{"formula": "Sc4Ir2Si", "case": "(0001) surface slab, about 15 Å thick (on the ordered crystal's own axes)", "xc": "r²SCAN", "DOS within ~0.2 eV of EF [states/eV per atom]": 0.500}
{"formula": "ScPt2Si2", "sg": "P4/nmm", "xc": "PBEsol", "compression modulus [GPa]": 176}
{"formula": "Au8Ag3In2", "sg": "Cmmm, no. 65", "xc": "HSE06", "remark": "doubtful", "DOS within ~0.4 eV of EF [states/eV per atom]": 0.277}
{"formula": "(11-20)-oriented Al2BP2As surface", "sg": "P3m1, no. 156", "case": "9.2 Å film", "xc": "PBEsol", "electron affinity (EA) [eV]": 4.68}